## Al5Co4Fe (No. 123)
r2SCAN meta-GGA results
average net Bader charge per Fe atom: -1.37 e
average net Bader charge per Co atom: -2.07 e
average net Bader charge per Al atom: 1.93 e